First-principles data

optB88-vdW run on Cd4Hg2Se3Te3 (Pm), neutral Hg vacancy (site 2 of 2), 24-atom cell finished: calculated E_gap (HOMO-LUMO) = 0.000 eV
DFT (PBEsol) run on Ga7PAs4Sb2 (No. 44), Ge_{As} center (site 4 of 4), 1 in 8 (remark: doubtful: it relaxed to a cell whose proportions differ from the given one's by over 8%) finished: calculated E_gap (HOMO-LUMO) = 0.000 eV
hybrid DFT (HSE06) run on YSb7 (No. 6), far pair finished: calculated E_gap (HOMO-LUMO) = 0.000 eV
DFT (PBEsol) run on Ga3In4As7 (No. 8), Hg_{In} center (site 3 of 4), 1 in 12 finished: calculated E_gap (HOMO-LUMO) = 0.000 eV
optB88-vdW run on chalcopyrite CdGeAs2, Ni_{Cd} center, 1 in 8 (remark: doubtful: the moment doesn't fit the electron count, so bands are partly filled on this k-mesh) finished: calculated E_gap (HOMO-LUMO) = 0.000 eV
DFT-LDA run on GeP, Si_{P} center in a sheet, 1 in 18 finished: calculated E_gap (HOMO-LUMO) = 0.093 eV
hybrid DFT (HSE06) run on Al2In4NP5 (No. 6), Al_{P}^× center (site 1 of 5), 24-atom cell finished: calculated E_gap (HOMO-LUMO) = 0.000 eV
N12 run on Sn2Pb3S4Se (No. 5), Ge_{Pb} center (site 3 of 3), 1 in 15 finished: calculated E_gap (HOMO-LUMO) = 0.453 eV